Calculated properties

| crystal | space group | system | functional | remark | result |
|---|---|---|---|---|---|
| Al3 Ni2 | P-3m1 | Ge_Al center, lowest-energy inequivalent site | RPBE on r²SCAN geometries | not checked against measurements | solution energy (against bulk Ge and bulk Al) 0.47 eV |
| bare Cu(111) surface | - | C atom (bonded to 2 H, C and S; one of 2 alike) of intact adsorbed Et2S, surface coverage 1.14 nm⁻² | r²SCAN on r²SCAN+rVV10 geometries | - | Bader charge of C (ground state) -0.10 e; Bader charge of C (with the core hole, counting its charge) -1.06 e; adsorbate's gain of Bader electrons with the core hole (which overstates the charge transfer) 0.62 |
| baddeleyite-type HfO2 | - | Ta_Hf-C_O, charge -2, spin 1/2, on the O site with 4 Hf at a mean 2.20 Å, about C1 symmetry, nucleus: Hf with 6 O at 2.06 to 2.27 Å and 1 C at 2.19 Å, 3.42 Å from the atom with the most spin | DD-PBE0 on HSE06 geometries | hardly checked against measurements for such a metal; the isotropic part lacks core polarization | isotropic ¹⁷⁷Hf hyperfine coupling a 11.8 MHz; axial ¹⁷⁷Hf hyperfine coupling b (A∥ = a + 2b) -0.98 MHz |
| Mg_Si defect 1.6 Å beneath the Ni/Si-terminated (010) surface of NiSi | - | lattice parameters b < a < c | RPBE on rescaled rev-vdW-DF2 geometries | the same calculation in rev-vdW-DF2 missed its lab check on pure metals | substitution energy (Mg taken from solid Mg, Si returned to solid Si) 0.78 eV; segregation energy (from the like site 5.0 Å deep, negative if this site is favored) 0.03 eV |